Computed values

[r²SCAN] LiRhIrSb [P4/nmm], ISPIN = 1: calculated band gap = 0.0 eV
[DD-r²SCANH with spin-orbit coupling] SrBi₂O₆ [P6₃/mcm]: calculated band gap = 3.6 eV [measured: SrBi2O6 (P-31m): optical gap 1.93 eV (diffuse reflectance)]
[r²SCAN] Li₂SiAs₂ [C2/c]: calculated band gap = 0.8 eV
[r²SCANh] CsLi3TiS4 [P-43m]: calculated band gap = 3.8 eV
[r²SCANh] AgAl₃S₅ [P1]: calculated band gap = 3.9 eV
[HSE] Mg2Al2Te2S3 [Imm2]: calculated band gap = 2.8 eV
[HSE] Ce₃Y₄O₁₂ [P1̄]: calculated band gap = 3.8 eV
[HSE] α-chromia: calculated band gap = 4.5 eV [measured: band gap 3.35 eV]